Simulation summary

crystal & system & method & Bader charge on the reacting Ru atom in the transition state [e] & Bader charge on the reacting C atom in the transition state [e] & Bader charge on the reacting H atom in the transition state [e] \\
\hline
Ru(0001) (clean surface) & reaction Hf(OtBu)4 → C16H35HfO4* + H* (by C-H scission; Hf(OtBu)4 = tetrakis(tert-butoxo)hafnium) at a full inhibitor layer of pyridine (bound by pyridine → pyridine*; 2.5 per nm²), less one molecule per cell,, cell footprint 1.57 nm² & r2SCAN+rVV10 & 0.08 & -0.17 & -0.04 \\